Computed values

Calculations on Ni at the Ir position (Ni_Ir) (next to 12 Ir) in Ir₃Rh [P4/mmm] (1 in 24) with BEEF-vdW yield a density of states within about 0.4 eV of the Fermi level of 1.113 states/eV per atom.

With r2SCAN+SOC, we obtain for Sb at the Ge position (Sb_Ge) (site 1 of 3) in Ge₄HfLa₂Pt₃ [C222] (1 in 12) a density of states within about 0.4 eV of the Fermi level of 0.344 states/eV per atom.

With r2SCAN, we obtain for a neutral missing N atom (V_N) (site 2 of 3) in CHf₂Mo₄N₅ [C2] (36-atom cell) a density of states within about 0.4 eV of the Fermi level of 0.377 states/eV per atom.

Calculations on Sb at the Ru position (Sb_Ru) in B2 RuV (1 in 16) with PBEsol yield a density of states within about 0.4 eV of the Fermi level of 1.387 states/eV per atom.